Ru in P63/mmc, Os_Ru at the unstable stacking fault along the 1/3[-12-10] slip path on (10-10) | r²SCAN | Bader charge of Os (on the site nearest the fault plane) -0.14 e | distance from Os to its nearest atom (on the site nearest the fault plane) 2.573 Å | Bader charge of Os (far from the fault) -0.12 e | distance from Os to its nearest atom (far from the fault) 2.64 Å | relaxation volume (far from the fault) 0.5 Å³
Mo in Im-3m, Os on Mo's site at the top of the slip by 1/2[11-1] on (112) | r²SCAN | Bader charge of Os (on the site nearest the fault plane) -1.16 e | distance from Os to its nearest atom (on the site nearest the fault plane) 2.618 Å | Bader charge of Os (far from the fault) -1.23 e | distance from Os to its nearest atom (far from the fault) 2.738 Å | relaxation volume (far from the fault) -1.5 Å³
Nb in Im-3m, Os substituting for Nb at the (112) coherent twin boundary, after a lateral shift from the ideal structure | r²SCAN | Bader charge of Os (on the site nearest the fault plane) -1.83 e | distance from Os to its nearest atom (on the site nearest the fault plane) 2.745 Å | Bader charge of Os (far from the fault) -1.87 e | distance from Os to its nearest atom (far from the fault) 2.79 Å | relaxation volume (far from the fault) -5.6 Å³
Ta in Im-3m, Os substituting for Ta at the (112) coherent twin boundary, after a lateral shift from the ideal structure | r²SCAN | Bader charge of Os (on the site nearest the fault plane) -1.83 e | distance from Os to its nearest atom (on the site nearest the fault plane) 2.73 Å | Bader charge of Os (far from the fault) -1.89 e | distance from Os to its nearest atom (far from the fault) 2.792 Å | relaxation volume (far from the fault) -5.4 Å³